Computed values

Within r2SCAN+rVV10, the band of the symmetric Si-O stretch of O bonded to Mo and Si (mixed with the Si-O stretch of O bonded to Mo and Si; Mo-O stretch of O bonded to Mo and Si; one mode per cell) at the reacting site after the step O-H* + (O)2MoCl3* → (O)3MoCl2* + HCl (earlier: MoCl5 binds at O-H and loses Cl as HCl, then the grafted group loses Cl as HCl to another O-H) on amorphous SiO2 with 4.1 OH per nm² (1.5 nm² cell) (remark: one small patch, and a learned potential made the glass; the product may have lower forms) is found to have a mean internuclear distance r of the bonds taking part in the stretch of 1.635 Å, an interatomic force constant along the bond axis, from the Cartesian Hessian of 23.7 eV/Å² and a weight of the assigned motion in the band of 33 %.